Calculated properties

wurtzite GaN [P63mc], Ca on Ga's site next to Mn on Ga's site, charge -1, spin 2, about Cs symmetry, nucleus: Ga with 4 N at 1.94 to 1.95 Å, 3.12 Å from the atom with the most spin, mean of 2 alike by PBEsol on HSE06 geometries (remark: the isotropic part lacks core polarization) → gallium-69 contact hyperfine constant 12.0 MHz, axial hyperfine coupling constant b of ⁶⁹Ga (with A∥ = a + 2b) 0.74 MHz
4H-SiC, gallium substituting for silicon next to titanium substituting for silicon, 4H polytype, charge 0, spin 1/2, on the hexagonal site of Si and the quasi-cubic site of Si, about Cs symmetry, nucleus: Ga with 4 C at 1.98 to 2.05 Å, part of the defect, 2.02 Å from the atom with the most spin by r2SCAN on HSE06 geometries (remark: probably depends on the cell's size; the isotropic part lacks core polarization; in a test radical the isotropic part was over 25% off the all-electron value) → gallium-69 contact hyperfine constant -80.1 MHz, axial hyperfine coupling constant b of ⁶⁹Ga (with A∥ = a + 2b) 17.9 MHz
beta-Ga2O3 [C2/m], Be on Ga's site next to F on O's site, charge +1, spin 1/2, on the Ga site with 4 O at a mean 1.84 Å and the O site with 3 Ga at a mean 1.91 Å, about C1 symmetry, nucleus: Ga with 6 O at 1.91 to 2.13 Å, 2.13 Å from the atom with the most spin by DFT-HSE06 (remark: the isotropic part lacks core polarization) → gallium-69 contact hyperfine constant -32.9 MHz, axial hyperfine coupling constant b of ⁶⁹Ga (with A∥ = a + 2b) -0.37 MHz
alpha-Al2O3 [R-3c, no. 167], gallium substituting for aluminum next to gallium substituting for aluminum, charge -1, spin 1/2, about C1 symmetry, nucleus: Ga with 4 O at 1.98 to 2.27 Å, part of the defect and with the most spin by r2SCAN on HSE06 geometries (remark: this charge is never the stable one; the isotropic part lacks core polarization; in a test radical the isotropic part was over 25% off the all-electron value) → gallium-69 contact hyperfine constant 8797 MHz, axial hyperfine coupling constant b of ⁶⁹Ga (with A∥ = a + 2b) 3.95 MHz
zinc-blende GaAs [F-43m], Sn on Ga's site next to a vacancy of As, charge +1, spin 1/2, about Cs symmetry, nucleus: Ga with 4 As at 2.45 to 2.47 Å, 4.15 Å from the atom with the most spin by DFT-HSE06 (remark: this charge is never the stable one; the isotropic part lacks core polarization) → gallium-69 contact hyperfine constant 136 MHz, axial hyperfine coupling constant b of ⁶⁹Ga (with A∥ = a + 2b) 5.72 MHz
GaP, arsenic substituting for gallium, charge -1, spin 1/2, about C3v symmetry, nucleus: Ga with 4 P at 2.35 to 2.37 Å, 3.14 Å from the atom with the most spin, mean of 3 alike by DD-PBE0 on HSE06 geometries (remark: a mean over unlike nuclei or directions; the isotropic part lacks core polarization) → gallium-69 contact hyperfine constant -19.0 MHz, axial hyperfine coupling constant b of ⁶⁹Ga (with A∥ = a + 2b) -1.45 MHz